DFT results

optB88-vdW run on (110)-oriented WGeAs surface (space group C2/m), film thickness 12.1 Å (remark: doubtful: it includes the strain energy of another functional's geometry) finished: E_surf = 1.52 J m⁻²
vdW-DF3-opt2 run on (110)-oriented ZrPd2In surface (space group P4/mmm), film thickness 7.2 Å (remark: doubtful: it includes the strain energy of another functional's geometry) finished: E_surf = 1.26 J m⁻²
HSEsol run on (100)-oriented ordered Ta0.75Nb0.25P surface (space group Imm2), film thickness 4.9 Å (remark: doubtful: it includes the strain energy of another functional's geometry) finished: E_surf = 2.78 J m⁻²
PET-OMAD-S (machine-learned potential) run on (101)-oriented SrCu4Sn2 surface (space group I4/mcm), film thickness 14.0 Å finished: E_surf = 0.97 J m⁻²
HISS run on (001)-oriented TiNb5Mo6 surface (space group Immm), film thickness 20.3 Å (remark: doubtful: it includes the strain energy of another functional's geometry) finished: E_surf = 2.94 J m⁻²
HISS run on GaS (space group Pnnm), (100) surface, 10.4 Å film (remark: doubtful: it includes the strain energy of another functional's geometry) finished: E_surf = 0.21 J m⁻²
DFT-HSE06 run on (11-20)-oriented Ti2RhNiSb2 surface (space group R3m), film thickness 6.3 Å (remark: doubtful: it includes the strain energy of another functional's geometry) finished: E_surf = 1.44 J m⁻²
DFT-r2SCAN run on Co2AgAl3 (space group P4/mmm), (110) surface, 6.0 Å film (remark: doubtful: it includes the strain energy of another functional's geometry) finished: E_surf = 1.92 J m⁻²
MACE-MPA-0 (machine-learned potential) run on (010)-oriented SrHOI surface (space group Pnma), film thickness 10.5 Å finished: E_surf = 0.47 J m⁻²
DFT-PBEsol run on (001)-oriented YCo4Sn6 surface (space group I-42m), film thickness 9.3 Å finished: E_surf = 1.18 J m⁻²
DFT-r2SCAN run on (001)-oriented BaHfS3 surface (space group Pnma), film thickness 3.5 Å (remark: doubtful: it includes the strain energy of another functional's geometry) finished: E_surf = 0.95 J m⁻²
DFT-r2SCAN run on (100)-oriented LaRhSn3 surface (space group I4mm), film thickness 4.7 Å finished: E_surf = 0.84 J m⁻²
MACE-MPA-0 (machine-learned potential) run on SrLa2Sn2 (space group P4/mbm), (100) surface, 4.5 Å film finished: E_surf = 0.74 J m⁻²
DFT-r2SCAN run on SrTiNiAs2 (space group I-4m2), (100) surface, 5.9 Å film finished: E_surf = 1.34 J m⁻²
DFT-r2SCAN run on (110)-oriented Fe5Pt2PdNi2 surface (space group P4/mmm), film thickness 3.7 Å (remark: doubtful: it includes the strain energy of another functional's geometry) finished: E_surf = 2.18 J m⁻²
HISS run on (100)-oriented Pd3Au2AgSn6 surface (space group C2/m), film thickness 19.8 Å (remark: doubtful: it includes the strain energy of another functional's geometry) finished: E_surf = 0.98 J m⁻²
HISS run on (100)-oriented AgPS surface (space group Pnma), film thickness 5.9 Å (remark: doubtful: it includes the strain energy of another functional's geometry) finished: E_surf = 0.23 J m⁻²
PET-OMAD-S (machine-learned potential) run on (110)-oriented MgInBi surface (space group F-43m), film thickness 5.0 Å finished: E_surf = 0.46 J m⁻²
DFT-r2SCAN run on (100)-oriented CaTaNO2 surface (space group I4/mcm), film thickness 8.1 Å finished: E_surf = 1.36 J m⁻²
DFT-r2SCAN run on (010)-oriented Sc2Se3 surface (space group P21/m), film thickness 9.5 Å finished: E_surf = 0.76 J m⁻²
HSE12s run on IrCo2Ga (space group F-43m), (110) surface, 8.2 Å film (remark: doubtful: it includes the strain energy of another functional's geometry) finished: E_surf = 1.36 J m⁻²
DFT-PBEsol run on (110)-oriented ordered Mg0.5Hg0.5Se surface (space group I-42d), film thickness 10.6 Å finished: E_surf = 0.34 J m⁻²
DFT (LDA) run on Ni3Si (space group I4/mmm), (100) surface, 8.7 Å film (remark: doubtful: it includes the strain energy of another functional's geometry) finished: E_surf = 2.66 J m⁻²
DFT-r2SCAN run on AgCu5 (space group Cmmm), (010) surface, 10.9 Å film finished: E_surf = 1.79 J m⁻²
DFT-PBEsol run on (100)-oriented HfZrMo surface (space group I4mm), film thickness 5.0 Å finished: E_surf = 2.08 J m⁻²
DFT-PBEsol run on (001)-oriented La4Ir2Rh surface (space group C2/m), film thickness 12.6 Å finished: E_surf = 0.71 J m⁻²
DFT-HSE06 run on (010)-oriented Sr2InReO6 surface (space group P21/c), film thickness 8.6 Å finished: E_surf = 1.23 J m⁻²
DFT-r2SCAN run on Zn6Se5Te (space group P31m), (10-10) surface, 6.0 Å film finished: E_surf = 0.39 J m⁻²
HSE12 run on (110)-oriented Cs2In2As2O surface (space group C2/m), film thickness 12.1 Å (remark: doubtful: it includes the strain energy of another functional's geometry) finished: E_surf = 0.39 J m⁻²
PET-OMat-S (machine-learned potential) run on (110)-oriented Heusler ScPd2Sn surface (space group Fm-3m), film thickness 11.5 Å finished: E_surf = 1.04 J m⁻²
DFT-HSE06 run on (100)-oriented beta-PtO2 surface, film thickness 11.2 Å (remark: doubtful: it includes the strain energy of another functional's geometry) finished: E_surf = 2.14 J m⁻²
DFT-HSE06 run on FePt3Ga (space group C2/c), (001) surface, 4.4 Å film (remark: doubtful: it includes the strain energy of another functional's geometry) finished: E_surf = 1.46 J m⁻²